{"formula": "single Mn atom inserted into an amorphous SiCN:H network with 39 at.% H", "case": "total charge 0, sample mean over the set of cells", "xc": "DFT-r2SCAN", "remark": "not checked against measurements; the glass is a bond-switching model; a lower path may be missing", "barrier to migrate 10 Å from its lowest site [eV]": 2.75}
{"formula": "monoclinic zirconia", "case": "Mo_i defect", "xc": "DFT-HSE06", "remark": "a lower state may be missing; less sure for a partly filled d or f shell; a charge may not be stable; the host's gap may be too narrow; this method missed its lab check", "transition level above valence band (-1/-2) [eV]": 5.08, "transition level below conduction band (-1/-2) [eV]": 0.21}
{"formula": "uncovered (111) face of copper", "case": "surface Cu atom (bonded to 9 Cu, and to O of the adsorbate; 0.1 Å above the adsorbate-free surface's top heavy atom; one of 3 alike) beside intact adsorbed HO2, surface coverage 1.14 nm⁻²", "xc": "r2SCAN on r2SCAN+rVV10 geometries", "remark": "at best metastable, as a reacted form is lower", "Bader charge of Cu (ground state) [e]": 0.20, "Bader charge of Cu (with the core hole, counting its charge) [e]": 0.69, "range of the initial-state Cu 2p3/2 shifts over the like atoms (highest less lowest) [eV]": 0.14}
{"formula": "rutile SnO2(110) hydroxylated to 4.7 terminal OH and 4.7 bridging OH per nm²", "case": "Cl atom (in Cl3Ti; bonded to Ti; accepting 2 H bonds from O) of the adsorbed product of the step O-H* + TiCl4 → O-TiCl3* + HCl, surface coverage 0.78 nm⁻²", "xc": "r2SCAN on r2SCAN+rVV10 geometries", "remark": "the product may have lower forms", "Bader charge of Cl (ground state) [e]": -0.63, "Bader charge of Cl (with the core hole, counting its charge) [e]": 0.06, "adsorbate's gain of Bader electrons with the core hole (which overstates the charge transfer)": 0.19}
{"formula": "the reactant complex of the gas-phase ligand exchange Cu(P(CH3)3)(acac) + AlCl3 → Cu(P(CH3)3)Cl + Al(acac)Cl2", "case": "singlet; acac: acetylacetonate", "xc": "ωB97X-D3(BJ)", "Cu-O distance (bond that the reaction breaks) [Å]": 2.00, "Cu-O Mayer bond order (bond that the reaction breaks)": 0.53, "Al-Cl distance (bond that the reaction breaks) [Å]": 2.16, "Al-Cl Mayer bond order (bond that the reaction breaks)": 0.94, "Cu-Cl distance (bond that the reaction forms) [Å]": 2.58, "Cu-Cl Mayer bond order (bond that the reaction forms)": 0.23}
{"formula": "step HCOOH* → COOH* + H* on COD-precovered Ru(0001) (1.3 COD/nm²)", "case": "1.59 nm² cell, cod: 1,5-cyclooctadiene", "xc": "r2SCAN+rVV10//rev-vdW-DF2", "remark": "the same calculation in rev-vdW-DF2 missed its lab check on clean surfaces' barriers", "activation barrier from the adsorbed reactant [eV]": 0.10, "reverse activation barrier from the separately adsorbed products [eV]": 1.22}
{"formula": "H-covered diamond(110)", "case": "reaction SiH3(g) + H* → SiH4(g) (abstraction by a radical) at a surface C atom, 1.07 nm² cell", "xc": "HSE06-D3(BJ)//r2SCAN+rVV10", "remark": "not checked against measurements", "adsorption energy before reaction (negative if bound) [eV]": -0.28, "reaction energy (from the separated reactants to the separated products) [eV]": 0.29, "reaction energy (from the separated reactants to the adsorbed products, before desorption) [eV]": -0.01, "desorption energy of the gaseous product [eV]": 0.30}
{"formula": "excess Sn atom in non-crystalline Cu50Zr50", "case": "seeded in the largest open-volume sites and relaxed, site-averaged", "xc": "DFT-r2SCAN", "remark": "a learned potential made the glass", "Bader charge of Sn (at rest) [e]": -1.06, "Bader volume of Sn (at rest) [Å³]": 25.7, "magnetic moment of Sn (at rest) [μB]": 0, "distance from Sn to its nearest atom (at rest) [Å]": 2.64}
{"formula": "diffusion of aluminum along the Σ5 (310)[001] symmetrical tilt grain boundary in body-centered cubic molybdenum", "xc": "DFT-PBEsol", "remark": "the same calculation in r2SCAN missed its lab check", "migration barrier of the Al interstitial or interstitialcy (along [001]) [eV]": 0.96, "migration barrier of the Al interstitial or interstitialcy (along [1-30]) [eV]": 0.96}
{"formula": "N dangling bond backed by two Ga and one Al, with the N replaced by Se, near the SiO2/polar Al0.25Ga0.75N interfaces", "case": "in the Al0.25Ga0.75N, 1.1 Å away from interface 2 with SiO2, nitrogen face (000-1)", "xc": "DFT-HSE06", "remark": "one site in one model; this method missed its lab check", "transition level above valence band of Al0.25Ga0.75N (+1/0) [eV]": 0.22}
{"formula": "O interstitial near the amorphous HfO2/amorphous InGaZn4O7 interface", "case": "depth 1.6 Å in amorphous HfO2 measured from interface 2, 1 O bonds in the +2 charge state, 1 Hf + 1 In + 2 Zn bonds in the -2 charge state", "xc": "DFT-HSE06", "remark": "one site in one model; a metastable level; its depth differs with its charge; this method missed its lab check", "transition level above valence band of amorphous InGaZn4O7 (+1/0) [eV]": 1.95, "transition level below conduction band of amorphous InGaZn4O7 (+1/0) [eV]": 0.52, "transition level above valence band of amorphous HfO2 (+1/0) [eV]": 1.92, "transition level below conduction band of amorphous HfO2 (+1/0) [eV]": 3.63}
{"formula": "wurtzite aluminum nitride", "case": "N_i–Zr_Al complex, charge +1, spin 1/2, about C1 symmetry, nucleus: Al with 4 N at 1.86 to 1.91 Å, 2.42 Å from the atom with the most spin", "xc": "DD-PBE0 on HSE06 geometries", "remark": "the isotropic part lacks core polarization", "isotropic ²⁷Al hyperfine coupling a [MHz]": 37.9, "axial ²⁷Al hyperfine coupling b (A∥ = a + 2b) [MHz]": 5.54}